Calculated properties

Q: What does PET-MAD-S 1.6 (machine-learned potential) give for MgZn2O3 (I4/mmm) (+1.5% biaxial strain in the (001) plane)?
A: The E(ε) − E(0) is 3.435 meV per atom and the average in-plane stress (tensile positive) is 3.682 GPa.

Q: What does DFT (LDA) give for Rb3CuI2 (Immm) (+1.5% biaxial strain in the (001) plane)?
A: The E(ε) − E(0) is 1.289 meV per atom and the average in-plane stress (tensile positive) is 0.310 GPa.

Task: estimate the DFT-r2SCAN result for K2Ba2BiSb (P-4m2) (-1.5% biaxial strain in the (100) plane).
Answer: E(ε) − E(0) 2.344 meV per atom and average in-plane stress (tensile positive) -0.530 GPa

Q: What does SevenNet-0 (machine-learned potential) give for Ba3Lu4O9 (R32) (-1% biaxial strain in the (0001) plane)?
A: The E(ε) − E(0) is 2.680 meV per atom and the average in-plane stress (tensile positive) is -2.622 GPa.